First-principles data

Calculations on CdNa2STe [P3m1] with r2SCAN meta-GGA yield a hole effective mass (harmonic mean over directions) of 0.389 mₑ. Calculations on AuAg2Na3C6 [C2/m] with rev-vdW-DF2 yield a hole effective mass (harmonic mean over directions) of 0.937 mₑ. With optPBE-vdW, we obtain for In5GaSe3S3 [Cm] a hole effective mass (harmonic mean over directions) of 0.275 mₑ. Calculations on SrCuTaS4 [P21/m] with r²SCAN+D3(BJ)-ATM+SOC (remark: doubtful) yield a hole effective mass (harmonic mean over directions) of 2.441 mₑ. With r2SCAN meta-GGA, we obtain for TaRb2FrTe4 [I-42m] a hole effective mass (harmonic mean over directions) of 0.919 mₑ. Calculations on BiAgOSe [P4/nmm] with r²SCAN+D3(BJ)-ATM yield a hole effective mass (harmonic mean over directions) of 0.436 mₑ. With rVV10, we obtain for a sheet of Sn2InSbTe5 [Cmc21] (1 layer) a hole effective mass (harmonic mean over directions) of 0.620 mₑ. With r²SCAN+rVV10, we obtain for GaGeSe [R-3m] a hole effective mass (harmonic mean over directions) of 0.200 mₑ. With r²SCAN+SOC, we obtain for ordered Zn0.5Hg0.5Se [Cm] a hole effective mass (harmonic mean over directions) of 0.105 mₑ and a mixing energy relative to ZnSe and HgSe in the P63mc structure of 20.07 meV/atom. Calculations on ordered Cs0.75K0.25NaSe0.5Te0.5 [I4mm] with DFT (PBEsol) yield a hole effective mass (harmonic mean over directions) of 0.983 mₑ, a Hill-averaged shear modulus GH of 9.05 GPa, an E_Hill of 23.25 GPa, a max. Γ phonon freq. (computed cell) of 200.1 cm⁻¹, a mixing energy relative to K2Na2SeTe and Cs2Na2SeTe in the P4mm structure of 4.080 meV/atom and a Poisson's ratio from the Hill-averaged bulk and shear moduli of 0.285. Calculations on AgSc5SeS7 [R3m] with N12 yield a hole effective mass (harmonic mean over directions) of 0.880 mₑ and a mixing energy relative to Sc5AgS8 and Sc5AgSe8 in the F-43m structure of 2.388 meV/atom. With r²SCAN+D3(BJ), we obtain for ordered In0.75Ga0.25Te0.5Se0.5 [Pm] a hole effective mass (harmonic mean over directions) of 0.217 mₑ. With DFT-LDA, we obtain for a 2D sheet of SnTeS4 [C2/m] (1L) a hole effective mass (harmonic mean over directions) of 0.477 mₑ. With r2SCAN meta-GGA, we obtain for TlHClBr [Cm] (remark: doubtful) a hole effective mass (harmonic mean over directions) of 2.715 mₑ. Calculations on Hf4TeSe3H4I4 [R3m] with r²SCAN+D3(BJ) yield a hole effective mass (harmonic mean over directions) of 0.722 mₑ and a mixing energy relative to HfTeHI and HfSeHI in the R3m structure of 2.651 meV/atom. Calculations on AuK2I5 [C2/m] with r²SCAN+rVV10 (remark: doubtful) yield a hole effective mass (harmonic mean over directions) of 0.238 mₑ.